Simulation summary

MgO [Fm-3m], C on O's site, charge +2, spin 1, about C2v symmetry, nucleus: Mg with 5 O at 2.01 to 2.14 Å and 1 C at 2.29 Å, 2.29 Å from the atom with the most spin, mean of 2 alike | PBEsol on HSE06 geometries (remark: this charge is never the stable one) | e²qQ/h for ²⁵Mg: 1.22 MHz | N↑ − N↓ in the atom's Voronoi cell: 0.052 electrons